First-principles data

HSE06 hybrid DFT predicts that a F-on-O substitution paired with a Ta-on-Hf substitution (FO–TaHf) in ordered Hf<sub>0.5</sub>Zr<sub>0.5</sub>O<sub>2</sub> in #7 (polar orthorhombic phase, Hf and Zr in alternate (001) planes, charge -1, spin 1/2, on the O site with 2 Hf and 2 Zr at a mean 2.19 Å, about C1 symmetry, nucleus: Zr with 6 O at 1.99 to 2.29 Å and 1 F at 2.33 Å, 3.88 Å from the atom with the most spin) (remark: hardly checked against measurements for such a metal; this charge is never the stable one; the isotropic part lacks core polarization) has a ⁹¹Zr anisotropic hyperfine coupling constant b (A∥ = a + 2b) of -0.82 MHz.
r²SCAN on HSE06 geometries gives a Cr-on-Zr substitution (CrZr) in monoclinic ZrO<sub>2</sub> in #14 (charge +1, spin 1/2, about C1 symmetry, nucleus: Zr with 7 O at 2.03 to 2.30 Å, 3.13 Å from the atom with the most spin) (remark: hardly checked against measurements for such a metal; the isotropic part lacks core polarization; in a test radical the isotropic part was over 25% off the all-electron value) a ⁹¹Zr anisotropic hyperfine coupling constant b (A∥ = a + 2b) of -1.95 MHz.